First-principles data

4H-SiC, (Cl_C + B_Si) complex, 4H polytype, charge +1, spin 1/2, on the hexagonal site of C and the quasi-cubic site of Si, about C1 symmetry, nucleus: C with 4 Si at 1.83 to 1.91 Å, 1.83 Å from the atom with the most spin by r2SCAN on HSE06 geometries → net spin on the atom (in its Voronoi cell) 0.027 electrons
polar orthorhombic HfO₂ (Pca2₁, No. 29), (V_O + Y_Hf) complex, charge +2, spin 1/2, on the O site with 3 Hf at a mean 2.10 Å, about C1 symmetry, nucleus: Y with 7 O at 2.17 to 2.82 Å, part of the defect, 2.34 Å from the atom with the most spin by DD-PBE0 on HSE06 geometries (remark: the electron may be partly the host's own) → net spin on the atom (in its Voronoi cell) -0.001 electrons